Relaxed structures from a DFT study of H2O adsorbed on Ru(0001) precovered with 2.5 acac per nm²

They can include metastable forms and reference structures, such as a clean host or a free molecule. Learned potentials proposed many of the starting structures, and made any amorphous part.

A slab (C20H30O9Ru100), relaxed in rev-vdW-DF2 with the first 50 atoms held:
159
Lattice="13.5531 0 0 -6.7765 11.7373 0 0 0 25" pbc="T T F"
Ru 0 1.565 6
Ru 2.711 1.565 6
Ru 5.421 1.565 6
Ru 8.132 1.565 6
Ru 10.842 1.565 6
Ru -1.355 3.912 6
Ru 1.355 3.912 6
Ru 4.066 3.912 6
Ru 6.777 3.912 6
Ru 9.487 3.912 6
Ru -2.711 6.26 6
Ru 0 6.26 6
Ru 2.711 6.26 6
Ru 5.421 6.26 6
Ru 8.132 6.26 6
Ru -4.066 8.607 6
Ru -1.355 8.607 6
Ru 1.355 8.607 6
Ru 4.066 8.607 6
Ru 6.776 8.607 6
Ru -5.421 10.955 6
Ru -2.711 10.955 6
Ru 0 10.955 6
Ru 2.711 10.955 6
Ru 5.421 10.955 6
Ru 1.355 0.782 8.138
Ru 4.066 0.782 8.138
Ru 6.777 0.782 8.138
Ru 9.487 0.782 8.138
Ru 12.198 0.782 8.138
Ru 0 3.13 8.138
Ru 2.711 3.13 8.138
Ru 5.421 3.13 8.138
Ru 8.132 3.13 8.138
Ru 10.843 3.13 8.138
Ru -1.355 5.477 8.138
Ru 1.355 5.477 8.138
Ru 4.066 5.477 8.138
Ru 6.777 5.477 8.138
Ru 9.487 5.477 8.138
Ru -2.711 7.825 8.138
Ru 0 7.825 8.138
Ru 2.711 7.825 8.138
Ru 5.421 7.825 8.138
Ru 8.132 7.825 8.138
Ru -4.066 10.172 8.138
Ru -1.355 10.172 8.138
Ru 1.355 10.172 8.138
Ru 4.066 10.172 8.138
Ru 6.777 10.172 8.138
Ru -5.418 10.944 10.248
Ru -0.018 1.571 10.256
Ru 2.721 1.565 10.25
Ru 5.417 1.56 10.271
Ru 8.136 1.561 10.27
Ru 10.841 1.56 10.294
Ru -1.371 3.915 10.291
Ru 1.361 3.914 10.27
Ru 4.055 3.908 10.268
Ru 6.779 3.913 10.278
Ru 9.486 3.919 10.263
Ru -2.711 6.249 10.287
Ru 0.002 6.263 10.286
Ru 2.716 6.26 10.285
Ru 5.423 6.258 10.283
Ru 8.14 6.263 10.268
Ru -4.067 8.606 10.273
Ru -1.362 8.605 10.277
Ru 1.351 8.618 10.27
Ru 4.075 8.611 10.284
Ru 6.771 8.6 10.277
Ru -0.008 10.949 10.264
Ru -2.708 10.967 10.274
Ru 2.709 10.957 10.285
Ru 5.421 10.971 10.28
Ru 1.313 0.752 12.332
Ru 6.772 0.811 12.298
Ru 9.46 0.79 12.309
Ru 0.013 3.13 12.306
Ru 5.441 3.118 12.304
Ru 8.098 3.079 12.319
Ru -1.337 5.466 12.348
Ru 6.801 5.462 12.336
Ru 0.003 7.849 12.323
Ru 2.706 7.864 12.319
Ru 8.147 7.865 12.308
Ru 6.83 10.142 12.3
Ru -4.102 10.156 12.298
Ru 4.051 0.801 12.382
Ru 12.243 0.774 12.407
Ru 2.754 3.098 12.371
Ru 1.381 5.48 12.352
Ru 4.077 5.458 12.353
Ru 9.482 5.464 12.363
Ru -2.758 7.829 12.357
Ru 5.463 7.827 12.393
Ru -1.387 10.194 12.382
Ru 1.328 10.213 12.351
Ru 4.077 10.206 12.391
Ru 10.832 3.099 12.458
H 3.765 10.935 14.075
C 1.382 1.957 14.179
H -2.925 7.206 14.206
H 0.72 2.854 14.337
H 6.925 4.986 14.294
C 0.662 0.699 14.437
O 12.86 0.735 14.383
O 3.683 1.174 14.351
C 2.825 2.234 14.442
C 9.833 3.762 14.43
O 9.555 5.069 14.385
O 4.245 5.702 14.419
O -0.129 8.035 14.384
O 2.847 8.064 14.38
C -1.249 8.732 14.432
O -1.184 5.34 14.466
O 1.459 5.756 14.531
C 5.303 6.479 14.532
C 4.017 8.666 14.461
O 1.113 10.653 14.469
H 7.783 2.957 14.612
C 11.21 3.273 14.602
C 5.244 7.908 14.583
C -1.238 10.179 14.584
H 2.318 6.239 14.669
H 0.747 6.425 14.705
C -2.494 8.014 14.893
C 4.043 10.102 14.868
C 6.566 5.807 14.991
H 6.108 8.423 15.007
H -2.149 10.604 15.016
C -0.035 10.886 14.956
H 11.295 2.293 15.077
C 8.776 2.914 15.113
C -1.381 4.243 15.06
H 9.079 1.861 15.166
H 7.401 6.493 15.176
H -3.301 8.698 15.175
H -5.925 10.419 15.189
H 5.004 10.432 15.276
C -5.562 11.433 15.423
H -4.464 11.431 15.412
H 4.193 3.48 15.546
H 3.2 10.291 15.55
C 3.152 3.136 15.607
H 2.498 4.014 15.639
H 5.868 0.958 15.667
H -2.212 7.366 15.741
H 6.339 5.223 15.901
C 6.597 0.204 16.017
H 8.627 3.316 16.135
H 7.56 0.678 16.235
C -0.702 4.015 16.383
H -5.912 11.701 16.438
H 3.023 2.556 16.542
H -0.453 2.952 16.511
H 0.198 4.635 16.473
H -0.597 11.5 16.936
H -1.408 4.283 17.189

A slab (C20H30O9Ru100), relaxed in rev-vdW-DF2 with the first 50 atoms held:
159
Lattice="13.5531 0 0 -6.7765 11.7373 0 0 0 25" pbc="T T F"
Ru 0 1.565 6
Ru 2.711 1.565 6
Ru 5.421 1.565 6
Ru 8.132 1.565 6
Ru 10.842 1.565 6
Ru -1.355 3.912 6
Ru 1.355 3.912 6
Ru 4.066 3.912 6
Ru 6.777 3.912 6
Ru 9.487 3.912 6
Ru -2.711 6.26 6
Ru 0 6.26 6
Ru 2.711 6.26 6
Ru 5.421 6.26 6
Ru 8.132 6.26 6
Ru -4.066 8.607 6
Ru -1.355 8.607 6
Ru 1.355 8.607 6
Ru 4.066 8.607 6
Ru 6.776 8.607 6
Ru -5.421 10.955 6
Ru -2.711 10.955 6
Ru 0 10.955 6
Ru 2.711 10.955 6
Ru 5.421 10.955 6
Ru 1.355 0.782 8.138
Ru 4.066 0.782 8.138
Ru 6.777 0.782 8.138
Ru 9.487 0.782 8.138
Ru 12.198 0.782 8.138
Ru 0 3.13 8.138
Ru 2.711 3.13 8.138
Ru 5.421 3.13 8.138
Ru 8.132 3.13 8.138
Ru 10.843 3.13 8.138
Ru -1.355 5.477 8.138
Ru 1.355 5.477 8.138
Ru 4.066 5.477 8.138
Ru 6.777 5.477 8.138
Ru 9.487 5.477 8.138
Ru -2.711 7.825 8.138
Ru 0 7.825 8.138
Ru 2.711 7.825 8.138
Ru 5.421 7.825 8.138
Ru 8.132 7.825 8.138
Ru -4.066 10.172 8.138
Ru -1.355 10.172 8.138
Ru 1.355 10.172 8.138
Ru 4.066 10.172 8.138
Ru 6.777 10.172 8.138
Ru -2.706 6.253 10.248
Ru 0.001 1.562 10.284
Ru 2.71 1.563 10.282
Ru 5.425 1.573 10.282
Ru 8.126 1.57 10.269
Ru 10.831 1.571 10.267
Ru -1.353 3.914 10.275
Ru 1.351 3.913 10.28
Ru 4.072 3.911 10.275
Ru 6.781 3.906 10.276
Ru 9.481 3.91 10.289
Ru -0.002 6.265 10.26
Ru 2.724 6.256 10.284
Ru 5.415 6.262 10.283
Ru 8.138 6.261 10.262
Ru -4.06 8.613 10.271
Ru -1.354 8.6 10.252
Ru 1.357 8.606 10.272
Ru 4.066 8.612 10.286
Ru 6.765 8.611 10.285
Ru -2.722 10.947 10.275
Ru 0.001 10.949 10.27
Ru 5.424 10.948 10.29
Ru -5.415 10.957 10.304
Ru 2.716 10.958 10.266
Ru 6.779 0.736 12.327
Ru 9.488 0.798 12.305
Ru -0.028 3.137 12.329
Ru 2.732 3.149 12.333
Ru 10.829 3.155 12.308
Ru 1.362 5.48 12.348
Ru 4.086 5.462 12.307
Ru 6.798 5.499 12.313
Ru 9.502 5.477 12.309
Ru 0.013 7.85 12.295
Ru 8.12 7.793 12.292
Ru -1.316 10.132 12.293
Ru 1.335 10.161 12.299
Ru 1.357 0.783 12.385
Ru 4.084 0.759 12.354
Ru 12.153 0.787 12.364
Ru 5.462 3.14 12.358
Ru -1.367 5.509 12.352
Ru -2.728 7.821 12.437
Ru 2.681 7.802 12.361
Ru 5.426 7.787 12.439
Ru -4.041 10.124 12.379
Ru 4.052 10.183 12.353
Ru 6.785 10.153 12.36
Ru 8.171 3.13 12.49
H 4.692 0.975 14.15
H 11.493 0.843 14.186
H 2.118 7.843 14.238
O 7.017 0.488 14.433
O -0.108 2.958 14.402
O 2.672 3.013 14.419
O 5.896 3.142 14.367
C 7.188 3.494 14.445
C -3.264 7.26 14.448
C 4.245 8.593 14.407
C -2.778 8.705 14.402
O -3.733 9.657 14.397
O 4.083 9.911 14.397
C 0.024 1.656 14.513
C 2.569 1.698 14.496
O -1.428 5.728 14.497
O 6.936 9.921 14.46
C 1.31 1.002 14.574
C 8.27 2.506 14.638
O 1.298 5.293 14.552
H 6.874 5.638 14.623
C 5.56 7.989 14.649
H 1.624 4.356 14.686
H 0.335 5.267 14.77
H 9.244 7.242 14.791
C 3.806 0.95 14.889
C 7.991 1.131 14.949
C 3.059 7.8 14.894
H -1.108 10.023 14.881
C 12.357 0.908 14.956
H -5.446 11.719 14.964
H 9.159 2.909 15.131
C -2.434 6.247 15.079
H 3.279 6.75 15.107
C 6.639 8.847 15.063
C 7.396 4.815 15.157
H 8.459 5.075 15.238
H 5.504 7.034 15.177
H -0.788 8.299 15.209
C -1.563 9.079 15.232
H -3.17 11.648 15.171
H 5.774 11.627 15.299
H 2.616 11.345 15.501
H 4.317 1.519 15.686
H 11.854 1.515 15.727
H 2.669 8.302 15.799
C 8.796 0.4 15.988
H 6.942 4.749 16.165
C 7.379 8.551 16.34
H -5.169 8.991 16.301
H -1.887 9.244 16.28
C -2.687 5.819 16.497
H 7.427 7.471 16.536
H 9.464 1.064 16.55
H -2.629 4.723 16.583
H 1.324 11.638 16.682
H 9.901 6.179 16.875
H -1.889 6.234 17.139
H 6.823 9.007 17.179

A slab (C20H30O9Ru100), relaxed in rev-vdW-DF2 with the first 50 atoms held:
159
Lattice="13.5531 0 0 -6.7765 11.7373 0 0 0 25" pbc="T T F"
Ru 0 1.565 6
Ru 2.711 1.565 6
Ru 5.421 1.565 6
Ru 8.132 1.565 6
Ru 10.842 1.565 6
Ru -1.355 3.912 6
Ru 1.355 3.912 6
Ru 4.066 3.912 6
Ru 6.777 3.912 6
Ru 9.487 3.912 6
Ru -2.711 6.26 6
Ru 0 6.26 6
Ru 2.711 6.26 6
Ru 5.421 6.26 6
Ru 8.132 6.26 6
Ru -4.066 8.607 6
Ru -1.355 8.607 6
Ru 1.355 8.607 6
Ru 4.066 8.607 6
Ru 6.776 8.607 6
Ru -5.421 10.955 6
Ru -2.711 10.955 6
Ru 0 10.955 6
Ru 2.711 10.955 6
Ru 5.421 10.955 6
Ru 1.355 0.782 8.138
Ru 4.066 0.782 8.138
Ru 6.777 0.782 8.138
Ru 9.487 0.782 8.138
Ru 12.198 0.782 8.138
Ru 0 3.13 8.138
Ru 2.711 3.13 8.138
Ru 5.421 3.13 8.138
Ru 8.132 3.13 8.138
Ru 10.843 3.13 8.138
Ru -1.355 5.477 8.138
Ru 1.355 5.477 8.138
Ru 4.066 5.477 8.138
Ru 6.777 5.477 8.138
Ru 9.487 5.477 8.138
Ru -2.711 7.825 8.138
Ru 0 7.825 8.138
Ru 2.711 7.825 8.138
Ru 5.421 7.825 8.138
Ru 8.132 7.825 8.138
Ru -4.066 10.172 8.138
Ru -1.355 10.172 8.138
Ru 1.355 10.172 8.138
Ru 4.066 10.172 8.138
Ru 6.777 10.172 8.138
Ru 2.721 1.564 10.249
Ru 5.426 6.239 10.244
Ru 6.769 8.597 10.248
Ru -0.014 1.572 10.261
Ru 5.422 1.556 10.264
Ru 8.138 1.556 10.281
Ru 10.841 1.559 10.306
Ru -1.37 3.914 10.295
Ru 1.359 3.918 10.269
Ru 4.059 3.904 10.261
Ru 6.782 3.905 10.278
Ru 9.484 3.916 10.287
Ru -2.711 6.254 10.286
Ru 0.002 6.263 10.292
Ru 2.708 6.258 10.272
Ru 8.138 6.263 10.274
Ru -4.073 8.603 10.282
Ru -1.356 8.605 10.282
Ru 1.353 8.613 10.284
Ru 4.058 8.621 10.255
Ru -0.002 10.949 10.269
Ru -5.414 10.954 10.25
Ru -2.71 10.965 10.278
Ru 2.713 10.957 10.28
Ru 5.412 10.978 10.297
Ru 1.318 0.759 12.345
Ru 6.768 0.798 12.3
Ru 9.501 0.753 12.325
Ru 0.02 3.134 12.31
Ru 5.435 3.159 12.313
Ru 4.098 5.449 12.307
Ru 6.744 5.461 12.309
Ru -2.75 7.835 12.348
Ru -0.002 7.848 12.341
Ru 2.757 7.828 12.342
Ru 5.403 7.783 12.296
Ru 6.809 10.133 12.297
Ru -4.068 10.191 12.293
Ru 4.056 0.816 12.386
Ru 12.228 0.782 12.443
Ru 2.761 3.122 12.36
Ru 8.09 3.09 12.363
Ru 10.84 3.115 12.417
Ru -1.347 5.465 12.354
Ru 1.39 5.485 12.364
Ru 9.462 5.49 12.353
Ru 8.075 7.872 12.363
Ru -1.386 10.2 12.383
Ru 1.355 10.206 12.361
Ru 4.11 10.155 12.407
C 1.396 2.036 14.147
O 7.14 8.963 14.062
H -2.957 7.256 14.191
H 0.734 2.942 14.284
H 7.536 3.201 14.287
C 5.886 8.344 14.264
O 12.864 0.84 14.417
O 3.688 1.237 14.353
C 2.845 2.309 14.415
C 9.654 3.937 14.436
O 9.483 5.245 14.411
O -0.193 8.074 14.395
C -1.295 8.8 14.427
O 1.086 10.739 14.437
C 0.66 0.801 14.485
O -1.234 5.281 14.51
O 2.898 7.938 14.46
C 4.795 9.398 14.452
C 10.968 3.322 14.624
O 1.349 5.757 14.554
C -1.266 10.244 14.588
H 0.379 5.898 14.727
H 1.798 6.625 14.736
C 8.477 3.137 14.931
C -2.559 8.097 14.861
C -0.061 10.957 14.94
C 3.534 8.937 14.967
H 5.173 10.294 14.972
H -2.173 10.68 15.014
H 8.722 2.084 15.105
H 10.957 2.329 15.08
C -1.5 4.158 15.054
H 6.814 6.579 15.094
H -3.383 8.779 15.1
C 5.99 7.272 15.335
H 4.263 3.565 15.433
H 5.059 6.692 15.411
H -5.884 10.577 15.365
C 3.208 3.265 15.529
H 2.582 4.165 15.513
C -5.558 11.612 15.535
H -4.461 11.657 15.553
H 5.88 1.048 15.656
H -2.309 7.471 15.738
H 8.116 3.613 15.862
C 6.583 0.271 16.008
H 7.556 0.713 16.245
C 2.997 9.519 16.241
H 3.103 10.613 16.233
H -0.635 2.666 16.333
C -0.74 3.759 16.288
H 0.243 4.243 16.34
H 6.208 7.739 16.316
H 1.948 9.241 16.39
H 0.832 0.202 16.519
H 3.08 2.751 16.503
H -0.637 11.572 16.918
H 3.606 9.133 17.077
H -1.33 4.069 17.169
